Calculated properties

[r²SCAN] CoPa₂C₂ in I4/mmm: enthalpy of formation = -0.48 eV/atom
[r²SCAN] Al₃Ir₂Ca₂ in C2/m: enthalpy of formation = -0.77 eV/atom
[r²SCAN] GaCe₃S₆ in Cmc2₁: enthalpy of formation = -2.04 eV/atom
[r2SCAN+rVV10] HgSrKSb in F4̄3m: enthalpy of formation = -0.77 eV/atom
[r²SCAN] Ir₃Co in R3̄m: enthalpy of formation = 0.03 eV/atom
[r2SCAN+U+rVV10] VHgTl₂Cl₆ in I4/m: enthalpy of formation = -1.17 eV/atom
[r²SCAN] Rh₆NiV in I4/mmm: enthalpy of formation = -0.19 eV/atom
[r²SCAN] Pt₇MnSi₂ in I4/mmm: enthalpy of formation = -0.68 eV/atom
[r²SCAN] VTiZr₂ in Fm3̄m: enthalpy of formation = -0.03 eV/atom
[r2SCAN+rVV10] BiPtBa in C2/m: enthalpy of formation = -0.86 eV/atom
[r2SCAN+rVV10] SnTbCsI₆ in P312: enthalpy of formation = -1.27 eV/atom
[r2SCAN+rVV10] Np₂InK₃S₆ in C2/m: enthalpy of formation = -1.65 eV/atom
[r²SCAN] Pt₅PdSb₂ in Pbam: enthalpy of formation = -0.19 eV/atom
[r2SCAN+rVV10] Rb3NdTm2Te6 in C2/m: enthalpy of formation = -1.63 eV/atom
[r²SCAN] ZnTlCsF₆ in Imma: enthalpy of formation = -2.46 eV/atom
[r2SCAN+U] FeHgTlF₆ in P3̄1c: enthalpy of formation = -2.13 eV/atom